{"compound": "gaseous MnCp(CO)(PH3)", "system": "name: carbonyl(cyclopentadienyl)(phosphine)manganese", "method": "ωB97M-V//ωB97X-D3(BJ)", "remark": "a ground state's spin is unsure", "Mn 3d character of the orbital vacated on vertical ionization [%]": 76, "C 2p character of the orbital vacated on vertical ionization [%]": 14, "O 2p character of the orbital vacated on vertical ionization [%]": 8, "root-mean-square orbital radius r_rms of the electron removed by vertical ionization [Å]": 1.4}